Simulation summary

Q: What does r2SCAN give for Zr6PtSb2 (space group P-62m)?
A: The volumetric mass density is 8.26 g/cc, the energy relative to competing phases is -46 meV/atom, the energy of cohesion is 5.81 eV per atom and the D(EF) is 0.65 per eV per atom.

Task: estimate the r²SCAN+U result for CaLaFeSbO6 (space group P1).
Answer: volumetric mass density 5.94 g/cc and energy relative to competing phases 21 meV/atom

Q: What does r2SCAN give for Ir4Cu2B3 (space group Amm2)?
A: The volumetric mass density is 15.23 g/cc, the energy relative to competing phases is 1 meV/atom, the energy of cohesion is 6.30 eV per atom and the D(EF) is 0.28 per eV per atom.

Q: What does r2SCAN give for Li2ZnF4 (space group Imma)?
A: The volumetric mass density is 3.58 g/cc, the energy relative to competing phases is 11 meV/atom and the energy of cohesion is 4.06 eV per atom.